RPBE predicts that the ruthenium-containing Σ = 13 (510)[001] symmetrical tilt boundary in body-centred cubic Mo (boundary loaded with 1.32 solute atoms per nm²) (remark: the same calculation in r2SCAN missed its lab check) has a segregation energy at the most stable site, relative to the most stable site in bulk Mo (negative = bound) of -0.81 eV.